Simulation summary

Q: What does r²SCAN give for MnFe₅RhPt (No. 99)?
A: The strain at the best match to InP(001) that keeps its symmetry is 0.4 %, the smallest cell that fits InP(001) within 2% is 17 Å², the strain at the best simple match to InP(001) that keeps its symmetry is 0.4 % and the strain at the best simple match to InP(001) is 0.4 %.